Simulation summary

At the HSE06+D3(BJ) level, a vacant O site near the amorphous Al2O3/monolayer WSe2 interface (2.1 Å into the amorphous Al2O3 from interface 1, at a site bonded to 3 Al, Fermi level at the VBM of monolayer WSe2, against O2 molecules) (remark: one site in one model; not converged with the cell's size; a lower structure may be missing; not checked against measurements) shows a defect formation energy in charge state +2 of 2.62 eV.

At the PBEsol on r2SCAN geometries level, iron in an interstitial position in TaC (Fm-3m, #225) (remark: not checked against measurements) shows a heat of solution of Fe from bulk iron of 5.10 eV.

At the HSE06 level, an O vacancy with 2 N in place of 2 O beside it near the interface of monoclinic HfO2(001) on amorphous SiO2 (0.2 Å into the monoclinic HfO2 from interface 1) (remark: one site in one model; a metastable level; involves a charge at which two N have bonded as N2 or its anion; a nearby site is lower; a lower state of another sort isn't counted; the defect moves or rebonds away from this site; includes a wider rearrangement of the stack; this method missed its lab check) shows an ε(+4/+3) − E_VBM (monoclinic HfO2) of 1.98 eV.

According to r2SCAN molecular dynamics, the recoil ejection of F from the surface of Si(111), with one Cl on each top Si atom, then modified (Cl replaced by F: 2.6 per nm²) (kick along the outward normal to the F atom, which has 1 F-Si bond to the surface and lies 0.45 Å below the highest atom, 1.15 nm² cell at 0 K) (remark: this method missed its lab check on differences between elements' cohesive energies; from the kinematics of one elastic head-on hit from behind, so not a sputtering threshold) has a He ion energy required to give the threshold recoil in a head-on elastic collision of 11.5 eV, a Ne ion energy required to give the threshold recoil in a head-on elastic collision of 6.62 eV, an Ar ion energy required to give the threshold recoil in a head-on elastic collision of 7.57 eV, a Kr ion energy required to give the threshold recoil in a head-on elastic collision of 11.0 eV, a Xe ion energy required to give the threshold recoil in a head-on elastic collision of 15.0 eV and an incident e⁻ energy at the onset of ejection by direct momentum transfer of 54.4 keV.

At the HSE06 level, nickel in an interstitial position in fluorite CaF2 (in the lowest form on its migration path) (remark: not checked against measurements) shows a relaxation volume ΔV_rel of the 0 charge state of 24.8 Å^3.

According to HSE06 on r2SCAN geometries, an O atom (bonded to 3 Ga; 3.91 Å from the defect) at an O vacancy (charge +2; the missing O was bonded to 3 Ga; nearest metals Ga at 1.8 Å, Ga at 2.3 Å, Ga at 2.4 Å, Ga at 2.5 Å and In at 3.5 Å) in amorphous InGaO_x (In/Ga = 1/5) (remark: such values missed their lab check; a learned potential made the glass; the sign means little, as η is near 1) has a C_Q(¹⁷O) of 4.60 MHz.

According to HSE06 on r2SCAN+rVV10 geometries, polar orthorhombic (Pca21) ZrO2 with Ge on 3.12% of the cation sites and Sn on 3.12% of the cation sites (stress-free, one quasi-random Zr30GeSnO64 cell, uniform polarization reversal with the polar and spacer layers swapping roles) (remark: not checked against measurements; the band's highest image may be no saddle) has an energy barrier to polarisation reversal, ΔE_b of 24.5 meV per formula unit.

According to HSE06 on r2SCAN geometries, an O atom (bonded to 2 In and 1 Ga; to 2 In and 2 Ga without the defect; 2.75 Å from the defect) at an O vacancy holding one H (charge +1; as H on metal; the missing O was bonded to 3 In and 1 Ga; nearest metals In at 2.0 Å, In at 2.1 Å, Ga at 2.4 Å, In at 2.6 Å and In at 3.8 Å) in amorphous InGaO_x (In/Ga = 1/1) (remark: such values missed their lab check; a learned potential made the glass) has a C_Q(¹⁷O) of 5.84 MHz.

At the HSE06 on r2SCAN geometries level, an O atom (bonded to 2 In and 2 Ga at 1.91 to 2.58 Å) in amorphous In-Ga oxide (In:Ga = 1:2) (defect-free, quenched sample 4) (remark: such values missed their lab check; a learned potential made the glass) shows a C_Q(¹⁷O) of 3.23 MHz.

According to r2SCAN, an O atom (bonded to 2 In, 1 Ga and 1 Zn at 1.92 to 2.27 Å) in a-InGaZnO (In:Ga:Zn = 1:2:1) (defect-free, quenched sample 5) (remark: such values missed their lab check; a learned potential made the glass) has a C_Q(¹⁷O) of -2.68 MHz and an EFG asymmetry parameter η of 0.56.

At the HSE06 level, a silicon monovacancy in zircon-type ZrSiO4 (net spin 2 μB at charge 0 and 1 μB at charge -1) (remark: the same atoms are lower as another defect) shows a (0/-) defect level above the top of the valence band of 2.28 eV and a (0/-) defect level below the bottom of the conduction band of 4.18 eV.

At the r2SCAN+rVV10 level, the band of the Al-C stretch of CH3 bonded to Al (mixed with the rock of CH3 bonded to Al; one mode per cell) at the reacting site after the step AlMe3 → AlMe2* + Me* on bare Ru(0001) (1.0 nm² cell) (remark: not checked against measurements; the product may have lower forms) shows an absolute IR intensity A per cell (E-field perpendicular to the surface) of 4.9 km/mol.

At the r2SCAN+rVV10 level, the reaction GaCl3(g) + NH2* → NH(GaCl2)* + HCl(g) (exchange with a surface group; the two bonds swap partners) at a surface In atom on H-terminated InN(0001) apart from the reaction site (H on three top atoms in four, a neighbouring In bears H, 1.30 nm² cell) (remark: other bonds change too; the surface rearranged as it relaxed) shows a zero-point energy correction to the reaction energy from the separated reactants to the separated products of -0.16 eV.

At the rev-vdW-DF2 level, Si3H8(a) → SiH3SiHSiH3(a) + H(a) on Si-terminated CoSi2(111) predosed to a coverage of 9.0 Cl atoms/nm² (1.12 nm² cell) (remark: the surface itself rearranges; the layer rearranges into a higher form than its reference, and a lower one may exist; may include a further rebuilding of the surface) shows a r(Si···H) of the scissile bond in the transition structure of 2.02 Å, an abs(ν_imag) at the TS, rigid slab of 997 cm⁻¹, a net adsorbate charge at the transition state from Bader analysis of -0.20 e and a ZPE correction to the forward barrier of -0.04 eV.

According to rev-vdW-DF2, the band of the N-C stretch of CH3 bonded to N (mixed with the C-C stretch of CH3 bonded to C; the 3rd highest in wavenumber of 3 such; 2 modes per cell) at the reacting site after the step N-H* + Hf(NEtMe)4 → N-Hf(NEtMe)3* + HNEtMe on AlN(10-10) slab with a single H adsorbed on every top-layer N and a single NH2 on every top-layer Al (0.9 nm² cell) (remark: the product may have lower forms) has an intensity-weighted mean harmonic frequency of 972 cm⁻¹.

At the r2SCAN ΔSCF on r2SCAN+rVV10 geometries level, a Si atom (bonded to 3 H and N) of intact adsorbed trisilylamine on bare cubic TaN(100), distorted (coverage 0.65 per nm²) (remark: its lab check passed, but had no case like this; the thin slab distorts; the surface is metastable, as it has a lower form; the slab is probably too thin, so it may be 0.4 eV off; at best metastable, as a reacted form is lower; a bond of the surface opens) shows a Si 2p3/2 binding energy (referenced to the Fermi level, calibrated to one measured line) of 101.68 eV.

According to r2SCAN, an In atom (bonded to 6 O; 3.20 Å from the defect) at an O vacancy holding one H (charge -1; as H on metal; the missing O was bonded to 1 In, 1 Ga and 2 Zn; nearest metals Ga at 2.0 Å, Zn at 2.1 Å, Zn at 2.1 Å, In at 2.5 Å and Ga at 3.3 Å) in a-InGaZnO (In:Ga:Zn = 3:1:2) (remark: such values missed their lab check, which had only other elements; a learned potential made the glass; it may ionize in a larger cell; metals trap two of the electrons, and in HSE06 such forms are almost never as stable as charge +1) has a C_Q (e²qQ/h) of ¹¹⁵In of 288 MHz and an EFG asymmetry parameter η of 0.29.

According to r2SCAN, amorphous tin zinc oxide (Sn:Zn = 1:1 in atomic ratio) with interstitial hydrogen (charge -1, as a hydroxyl whose O is bonded to Sn at 2.09 Å, Zn at 2.10 Å, with the next O 2.63 Å from H) (remark: a learned potential made the glass; this method's wavenumbers just missed their lab check) has a harmonic ν(O-H) of 3377 cm⁻¹, an O-H bond length of 0.979 Å and a Bader charge of H of 0.51 e.

At the B3LYP-D4/C-PCM level, aqueous-phase, H3PO4-facilitated hydrolysis of the B-N linkage in the B(NH2)2-NHB(NH2)2 cluster model of boron nitride (3 further explicit waters, etchant at 1 mol/L, associative path) (remark: this method missed its lab check; probably overstates the barrier, as another protonated group would leave first) shows a ΔG(lower → upper point) at T = 25 °C using the barrier-determining pair from ωB97M-V of 67.6 kJ mol⁻¹.

At the rev-vdW-DF2 level, the band of the Mo-S stretch of S bonded to Ge and Mo (one mode per cell) at the reacting site after the step S-H* + MoO2Cl2 → S-MoO2Cl* + HCl on Ge(100)-(2×1), with one SH and one H on each dimer, and every SH on the same side of the row (1.3 nm² cell) (remark: the product may have lower forms) shows a vibrational frequency in the harmonic approximation of 436 cm⁻¹.

At the ωB97M-V/C-PCM//B3LYP-D4 level, H3PO4-mediated Si–N bond breaking with H3O⁺ participation in the Si(NH2)2F-N(SiH3)2 cluster model of SiN_x in aqueous media (3 further explicit waters, etchant at 1 mol/L, its parts already together, associative path) (remark: this method missed its lab check; probably overstates the barrier, as another protonated group would leave first; ωB97M-V's Si-N barriers are far below those from measured etch rates) shows a Gibbs energy of activation at 25 °C taken as the largest increase from the reactants or any preceding minimum of 38.9 kJ mol⁻¹ and a log10 of the reaction rate per bond in 1/s from the Eyring equation at 25 °C with the preassociated etchant complex at 1 M of 6.0.

According to RPBE on rescaled r2SCAN geometries, the substitutional-interstitial Ni-H pair (Ni on the Cu site) in Cu (Fm-3m, #225) (108-site supercell, 3.99 Å apart, sharing 1 host neighbour, H beside 6 Cu) (remark: not checked against measurements) has a binding energy of the complex (positive if association is favoured) of 0.012 eV.

According to HSE06 on r2SCAN geometries, a Zn atom (bonded to 4 O; 3.93 Å from the defect) at an O vacancy (charge 0; the missing O was bonded to 3 Ga; nearest metals Ga at 1.5 Å, Ga at 1.6 Å, Ga at 2.1 Å, Ga at 3.6 Å and Ga at 3.7 Å) in amorphous GaZnO_x (Ga/Zn = 5/1) (remark: such values missed their lab check; a learned potential made the glass) has a ⁶⁷Zn quadrupolar coupling constant C_Q of 44.1 MHz.

At the LAK on r2SCAN geometries level, an In atom (bonded to 4 O and 1 H; to 5 O without the defect; 2.02 Å from the defect) at an O vacancy holding two H (charge +2; as one H on metal and a hydroxyl; the missing O was bonded to 2 In and 2 Zn; nearest metals In at 2.1 Å, In at 2.1 Å, Zn at 2.2 Å, Zn at 2.5 Å and Ga at 3.4 Å) in amorphous phase of InGaZnO4 (3 K/ps quench) (remark: such values missed their lab check, which had only other elements; a learned potential made the glass) shows a C_Q (e²qQ/h) of ¹¹⁵In of -259 MHz.

According to r2SCAN, a Ga atom (bonded to 4 O; to 5 O without the defect; 2.27 Å from the defect) at an O vacancy holding one H (charge +1; as H on metal; the missing O was bonded to 3 Ga; nearest metals Ga at 1.8 Å, Ga at 2.2 Å, Ga at 2.3 Å, Ga at 3.1 Å and Ga at 3.6 Å) in amorphous form of Ga2O3 (remark: such values missed their lab check; a learned potential made the glass) has a ⁷¹Ga quadrupole coupling C_Q (eQV_zz/h) of 18.4 MHz and an EFG asymmetry parameter η of 0.62.

According to r2SCAN, an O atom (bonded to 1 In and 2 Zn; 3.73 Å from the defect) at interstitial H (charge +1; as a hydroxyl; nearest metals Zn at 2.4 Å, Zn at 2.4 Å, In at 2.7 Å, In at 2.9 Å and Ga at 3.0 Å) in a-InGaZnO (In:Ga:Zn = 3:1:1) (remark: not checked against measurements; a learned potential made the glass; without the cell's charged background, about 0.2 eV higher per unit of positive charge; with the core hole its sign may differ) has an initial-state O 1s core-level binding energy shift relative to the O average in the defect-free film of -0.27 eV and an initial-state O 1s core-level binding energy shift relative to the same atom in the defect-free structure of 0.39 eV.

At the r2SCAN+rVV10//rev-vdW-DF2 level, the reaction SiI3OC(CH3)(CHC(CH3)(O))* → SiI2OC(CH3)(CHC(CH3)(O))* + I* on Ni/Si-terminated NiSi(010) (axes b < a < c) (remark: the same calculation in rev-vdW-DF2 missed its lab check; the barrier may be too low, as DFT didn't follow the whole path; it probably has a faster way to split) shows a TS energy vs. gas-phase reactant of -2.96 eV.

At the DD-PBE0 on r2SCAN geometries level, an extra Y atom in amorphous Si2N2O (charge +1, Fermi level at mid-gap, mean over cells' lowest sites) (remark: not checked against measurements; a learned potential made the glass; the guest binds to a flaw of the glass in some cells; the glass settled further in some cells) shows a solution energy with a gas-phase Y atom as reference of -6.67 eV.

At the optB88-vdW on rev-vdW-DF2 geometries level, an ordered monolayer of the phosphonic acid C7H9O3P (R-PO(OH)2 → RPO3H* + ½ H2, R = benzyl) on bare W(110) (4.72 molecules per nm², 2 per cell) (remark: this kind of calculation missed its lab check; such changes were mostly too negative; noisy by about 0.05 eV) shows a work function shift ΔΦ on coating of -2.59 eV.

At the r2SCAN level, an O atom (bonded to 4 Zn; to 5 Zn without the defect; 3.40 Å from the defect) at an O vacancy holding one H (charge +1; as H on metal; the missing O was bonded to 4 Zn; nearest metals Zn at 1.9 Å, Zn at 2.0 Å, Zn at 2.1 Å, Zn at 3.1 Å and Zn at 3.1 Å) in amorphous InZnO_x (In/Zn = 1/5) (remark: not checked against measurements; a learned potential made the glass; without the cell's charged background, about 0.2 eV higher per unit of positive charge; with the core hole its sign may differ) shows an initial-state O 1s core-level binding energy shift relative to the O average in the defect-free film of -0.04 eV and an initial-state O 1s core-level binding energy shift relative to the same atom in the defect-free structure of -0.13 eV.

At the optB86b-vdW on r2SCAN geometries level, rhodium diffusion via vacancies in Ag (Fm-3m, #225) (on Ag's site, paired with a vacancy of Ag) (remark: the same calculation in r2SCAN missed its lab check on differences between solutes) shows an activation energy for diffusion including vacancy formation, thermal equilibrium vacancies of 2.20 eV and a Q at fixed vacancy concentration of 1.26 eV.

At the r2SCAN+rVV10 level, Be-substituted Pbca Hf0.5Zr0.5O2 (antipolar orthorhombic), Be/(all cations) = 3.12%, compensating O vacancy site fraction = 1.56% (clamped to the polar phase's (111) plane at -2% biaxial strain, in its own lowest orientation, one quasi-random Zr16Hf15BeO63 cell) (remark: not checked against measurements) shows a calculated energy band gap (counting any defect levels) of 4.4 eV.